Computed values

Compound & Space group & System & Method & Result \\
\hline
GeSb$_{2}$STe$_{3}$ & R3m & - & rev-vdW-DF2 & mean atomic volume 30.4 Å3/atom \\
Na$_{2}$SnZrTe$_{4}$ & P2/m & - & r2SCAN & mean Te-site bond distance (CN = 6) 3.140 angstrom \\
AgZnInTe$_{2}$Se & P1 & - & PET-OMAD-S (machine-learned potential) & mean atomic volume 29.3 Å3/atom \\
VCu & Pm$\bar{3}$m & in the VRu lattice & r2SCAN & density of states N(E) averaged over approximately E$_{F}$ ± 0.2 eV 0.841 states/eV per atom; mean magnitude of the group velocity on the Fermi surface 2.027 10⁵ m/s \\
NiP & Cmcm & - & r2SCAN+SOC & density of states N(E) averaged over approximately E$_{F}$ ± 0.2 eV 0.392 states/eV per atom; mean magnitude of the group velocity on the Fermi surface 6.617 10⁵ m/s \\
Cr$_{4}$In & I4/m & - & PBEsol & density of states N(E) averaged over approximately E$_{F}$ ± 0.2 eV 0.823 states/eV per atom; Hill-averaged shear modulus G$_{H}$ 82.73 GPa; Young's modulus E in the Hill approximation 219.9 GPa; C$_{11}$ 300.7 GPa; C$_{12}$ 185.6 GPa; C$_{13}$ 146.4 GPa \\
MgAgSe2O6 & C2/m & - & PBEsol & elastic Debye temperature θ$_{D}$ 290.1 K \\
Sn$_{2}$Ge$_{5}$C & Cmm2 & - & PET-MAD-S 1.6 (machine-learned potential) & transverse wave speed c$_{T}$ in a polycrystalline solid 2.626 km/s; elastic Debye temperature θ$_{D}$ 309.0 K \\
Ag$_{3}$Ga & Pm$\bar{3}$m & - & PBEsol & density of states N(E) averaged over approximately E$_{F}$ ± 0.2 eV 0.320 states/eV per atom; mean magnitude of the group velocity on the Fermi surface 11.05 10⁵ m/s \\
MgZn3S2Te2 & R3m & - & PET-OMAD-S+D3(BJ) (machine-learned potential) & heat of formation -0.60 eV/atom \\
Ag$_{4}$ICl$_{3}$ & Pm$\bar{3}$m & - & r2SCAN & mean atomic volume 23.3 Å3/atom \\
CaRh$_{2}$InSi & I4mm & at a pressure of 5 GPa & PET-MAD-S 1.6 (machine-learned potential) & frequency of the lowest Γ-point optical mode (negative values denote imaginary frequencies) 127.0 cm^-1 \\